Computed values

the gas-phase dissociative electron attachment e⁻ + NbF4(NHMe) → NbF3(NHMe)⁻ + F was studied in CCSD(T)//ωB97X-D3(BJ) (remark: not checked against measurements), where its thermochemical threshold energy at 0 K equals 4.31 eV. Within PBE0-D3(BJ)//ωB97X-D3(BJ), the gas-phase dissociative electron attachment e⁻ + ScEt2(NH2) → ScEt(NH2)⁻ + C2H5 (remark: not checked against measurements) is found to have a thermochemical threshold energy at 0 K of 2.13 eV. the gas-phase dissociative electron attachment e⁻ + Zr(NHtBu)(OMe)3 → Zr(OMe)3 + NHtBu⁻ was studied in PBE0-D3(BJ)//ωB97X-D3(BJ) (remark: not checked against measurements), where its thermochemical threshold energy at 0 K equals 3.26 eV. the gas-phase ion-pair formation e⁻ + CrO2(NMe2)2 → CrO2(NMe2)⁻ + NMe2⁺ (rearranged) + e⁻ was studied in r2SCAN-D4//ωB97X-D3(BJ) (remark: not checked against measurements; the double hybrid and the other functionals disagree), where its thermochemical threshold energy at 0 K equals 6.96 eV. the gas-phase DI channel e⁻ + NbF₅(AsH₃) → 2e⁻ + NbF₄(AsH₃)⁺ + F was studied in CCSD(T)//ωB97X-D3(BJ) (remark: not checked against measurements), where its thermochemical threshold energy at 0 K equals 12.70 eV. the gas-phase dissociative electron attachment e⁻ + VH(vinyl)3 → VH(vinyl)2⁻ (rearranged) + C2H3 was studied in r2SCAN-D4//ωB97X-D3(BJ) (remark: not checked against measurements), where its thermochemical threshold energy at 0 K equals 1.30 eV. the gas-phase ion-pair formation e⁻ + CoCp(CO)(CNMe) → CoCp(CNMe)⁻ + CO⁺ + e⁻ (CNMe: methyl isocyanide) was studied in r2SCAN-D4//ωB97X-D3(BJ) (remark: not checked against measurements; the double hybrid and the other functionals disagree), where its thermochemical threshold energy at 0 K equals 15.07 eV. Within r2SCAN-D4//ωB97X-D3(BJ), the gas-phase dissociative ionization e⁻ + Nb(O)HEt2 → NbHEt2⁺ + O + 2 e⁻ (remark: not checked against measurements) is found to have a thermochemical threshold energy at 0 K of 14.03 eV. Within PBE0-D3(BJ)//ωB97X-D3(BJ), the gas-phase ion-pair formation e⁻ + Pd(OH)(Me-amd) → Pd(OH)⁻ + Me-amd⁺ (rearranged) + e⁻ (Me-amd: N,N'-dimethylacetamidinato) (remark: not checked against measurements) is found to have a thermochemical threshold energy at 0 K of 9.67 eV. the gas-phase dissociative ionization e⁻ + Ge(OH)(iPr-amd) → Ge(OH) + iPr-amd⁺ (rearranged) + 2 e⁻ (iPr-amd: N,N'-diisopropylacetamidinato) was studied in B2GP-PLYP-D3(BJ)//ωB97X-D3(BJ) (remark: not checked against measurements), where its thermochemical threshold energy at 0 K equals 9.31 eV. Within B2GP-PLYP-D3(BJ)//ωB97X-D3(BJ), the gas-phase dissociative electron attachment e⁻ + Sc(iPr)Cl2 → ScCl2 + iPr⁻ (remark: not checked against measurements) is found to have a thermochemical threshold energy at 0 K of 3.19 eV. the gas-phase dissociative electron attachment e⁻ + Ni(OH)(dmamp) → Ni(OH)⁻ + dmamp (dmamp: 1-dimethylamino-2-methyl-2-propoxo) was studied in B2GP-PLYP-D3(BJ)//ωB97X-D3(BJ) (remark: not checked against measurements; a ground state's spin is unsure), where its thermochemical threshold energy at 0 K equals 3.89 eV. Within PBE0-D3(BJ)//ωB97X-D3(BJ), the gas-phase ion-pair formation e⁻ + SiH2(NMe2)2 → SiH2(NMe2)⁻ + NMe2⁺ (rearranged) + e⁻ (remark: not checked against measurements) is found to have a thermochemical threshold energy at 0 K of 8.63 eV. Within B2GP-PLYP-D3(BJ)//ωB97X-D3(BJ), the gas-phase dissociative electron attachment e⁻ + BH(iPr)2 → BH(iPr) + iPr⁻ (remark: not checked against measurements) is found to have a thermochemical threshold energy at 0 K of 4.40 eV. Within PBE0-D3(BJ)//ωB97X-D3(BJ), the gas-phase dissociative ionization e⁻ + Pt(CO)3(SMe2) → Pt(CO)2(SMe2) + CO⁺ + 2 e⁻ (remark: not checked against measurements) is found to have a thermochemical threshold energy at 0 K of 14.79 eV. the gas-phase dissociative ionization e⁻ + Mg(NMe2)2 → Mg(NMe2) + NMe2⁺ (rearranged) + 2 e⁻ was studied in ωB97M-V//ωB97X-D3(BJ) (remark: not checked against measurements), where its thermochemical threshold energy at 0 K equals 8.67 eV. Within PBE0-D3(BJ)//ωB97X-D3(BJ), the gas-phase dissociative ionization e⁻ + MgH(NMe2) → MgH + NMe2⁺ (rearranged) + 2 e⁻ (remark: not checked against measurements) is found to have a thermochemical threshold energy at 0 K of 8.58 eV. Within CCSD(T)//ωB97X-D3(BJ), the gas-phase ion-pair formation e⁻ + BMe2(OPh) → BMe(OPh)⁺ + CH3⁻ + e⁻ (remark: not checked against measurements) is found to have a thermochemical threshold energy at 0 K of 10.12 eV. the gas-phase ion-pair formation e⁻ + MgCl(OSiMe3) → MgCl⁻ + OSiMe3⁺ (rearranged) + e⁻ was studied in CCSD(T)//ωB97X-D3(BJ) (remark: not checked against measurements), where its thermochemical threshold energy at 0 K equals 9.53 eV. Within r2SCAN-D4//ωB97X-D3(BJ), the gas-phase dissociative ionization e⁻ + Fe(cod) → Fe + cod⁺ + 2 e⁻ (cod: 1,5-cyclooctadiene) (remark: not checked against measurements) is found to have a thermochemical threshold energy at 0 K of 10.15 eV. the gas-phase dissociative ionization e⁻ + Ru(NH2)(hfac)(CO)2 → Ru(NH2)(hfac)(CO) + CO⁺ + 2 e⁻ (hfac: hexafluoroacetylacetonato) was studied in PBE0-D3(BJ)//ωB97X-D3(BJ) (remark: not checked against measurements; a ground state's spin is unsure), where its thermochemical threshold energy at 0 K equals 15.56 eV. Within CCSD(T)//ωB97X-D3(BJ), the gas-phase dissociative ionization e⁻ + SiCl3(StBu) → SiCl2(StBu)⁺ + Cl + 2 e⁻ (remark: not checked against measurements) is found to have a thermochemical threshold energy at 0 K of 11.45 eV. Within PBE0-D3(BJ)//ωB97X-D3(BJ), the gas-phase ion-pair formation e⁻ + PCl2(hmds) → PCl2⁻ + hmds⁺ (rearranged) + e⁻ (hmds: bis(trimethylsilyl)amido) (remark: not checked against measurements) is found to have a thermochemical threshold energy at 0 K of 7.69 eV. the gas-phase dissociative electron attachment e⁻ + P(SiMe3)Cl2 → PCl2⁻ + SiMe3 was studied in ωB97M-V//ωB97X-D3(BJ) (remark: not checked against measurements), where its thermochemical threshold energy at 0 K equals 1.36 eV.